DFT results

Hf(HCl)(NH)Cl$_{3}$(ads) on HfN(100) with Hf/N termination; rev-vdW-DF2 (remark: some starts fell apart, so it may be short-lived); net Bader charge on the adsorbate -1.17 e; work function change on adsorption (one adsorbate per 1.03 nm²) 0.26 eV; highest harmonic wavenumber of the adsorbate 3429 cm-1
MoO$_{2}$Br$_{2}$ adsorbed on H-precovered (14.8 nm⁻²) Si-terminated Mo$_{3}$Si(110), 1.35 nm² surface supercell; rev-vdW-DF2 (remark: the layer rearranges into a higher form than its reference, and a lower one may exist); net Bader charge on the adsorbate -2.65 e; work function change on adsorption -0.16 eV; highest harmonic wavenumber of the adsorbate 695 cm-1